* tetragonal CuFeAg2As2O8 [P-4, #81]: PET-OMat-S (machine-learned potential) (remark: doubtful: it relaxed to a cell whose proportions differ from the given one's by over 8%) volume 15.2 Å³ per atom
* tetragonal GaCoRuV [P4mm, #99]: PBEsol formation energy -0.33 eV per atom
* rhombohedral TlBO3 [R-3c, #167]: mBJ hole mass (harmonic mean over directions) 1.528 m_e
* tetragonal TaB2 [I41/amd, #141], (100) slab, 9.5 Å film: r²SCAN work function 5.06 eV [measured: TaB2 (P6/mmm): work function = 4.09 eV (298 K)]
* rhombohedral Cr3Cu2AsS8 [R-3m, #166], neutral arsenic antisite on the chromium site, 28-atom cell: PBEsol+DMFT largest lasting moment of a d shell in the paramagnet 2.891 μB, largest instantaneous moment of a d shell 3.163 μB
* monoclinic Ni2Co7Ir [C2/m, #12], (100) slab, 12.5 Å film: HSE06 density of states within about 0.2 eV of the Fermi level 0.302 states/eV per atom, spin polarisation near the Fermi level -8.51 %, largest spin moment on one atom 2.188 μB
* Pd2AuCuSn4, (10-10) film, about 11 Å thick, with In for the outermost Sn: HSE06 calculated band gap 0.00 eV
* rhombohedral NiMnSTe [R3m, #160], neutral nickel antisite on the sulfur site, 28-atom cell, from the pure elements: optPBE-vdW (remark: doubtful: it includes the strain energy of another functional's geometry) formation energy 2.52 eV